First-principles data

Q: What does LDA give for Mg2PbSiAs4 in I-4?
A: The formation energy per atom is -0.23 eV per atom.

Task: estimate the GGA-PBEsol result for FeCoNi in I4mm.
Answer: formation energy per atom 0.01 eV per atom